DFT results

unsupported (101) nanosheet comprising 3 cationic layers of t-Hf₀.₅Zr₀.₅O₂ (P42/nmc), indexed on a 3.6 × 3.6 × 5.2 Å cell, Hf and Zr in alternate planes, with 4 H2O taken up on each face per 45 Å² cell; r²SCAN+rVV10 (remark: not checked against measurements; it may have no barrier to the lower form; sensitive to the arrangement of H; only metastable); mean d(cation–OH) for OH bonded to 3 cations on the face with lower E_vac: 2.36 Å; average Bader charge of OH bonded to 3 cations on the surface with the lower vacuum level: -0.71 e; average cation–H₂O bond length for H₂O coordinated to 1 cation on the lower-vacuum-level face: 2.45 Å; average Bader charge q(H₂O) at sites with 1 nearest-neighbour cation on the face of lower vacuum level: -0.02 e